Calculations on O_i point defect near the interface of a-HfO2 on a-InGaZn4O7 (5.1 Å into the amorphous InGaZn4O7 from interface 2, bonded to 2 Ga + 2 Zn at charge 0, bonded to 2 Ga + 2 Zn at charge -2) with DFT (r2SCAN) (remark: one site in one model; the glass itself may hold the carrier; the defect moves or rebonds away from this site; the same calculation in HSE06 missed its lab check) yield a transition level above valence band of amorphous InGaZn4O7 (0/-2) of 0.73 eV.

Calculations on O_i point defect near the interface of a-Al2O3 on a-InGaZn4O7 (0.1 Å into the amorphous Al2O3 from interface 1, bonded to 2 O at charge +2, bonded to 2 Al + 3 Zn at charge -2) with HISS (remark: one site in one model; not converged with the cell's size; the same calculation in HSE06 missed its lab check) yield a transition level above valence band of amorphous InGaZn4O7 (+2/0) of 1.06 eV.